cubic LuMg(100) deposited on hexagonal SrIn₂P₂(10-10) / r²SCAN+rVV10 (remark: this method failed a lab check: work of separation) / ideal work of separation: 1.91 J/m2
wurtz-stannite Cu₂ZnSiS₄(010) deposited on trigonal Pr₂O₂S(0001) / r²SCAN+rVV10 / ideal work of separation: 0.590 J/m2 / minimum atom–atom distance between film and substrate: 1.89 Å / interface dipole: 0.856 eV
orthorhombic GeSe(001) deposited on triclinic HfZrO₄(001) [baddeleyite (001)] / r²SCAN+rVV10 / ideal work of separation: 0.493 J/m2 / minimum atom–atom distance between film and substrate: 2.01 Å / interface dipole: -0.00631 eV
rhombohedral Bi₂Se₃(0001) deposited on β-K₂SO₄(100) / r²SCAN+rVV10 / ideal work of separation: 0.148 J/m2 / minimum atom–atom distance between film and substrate: 3.09 Å / interface dipole: 0.323 eV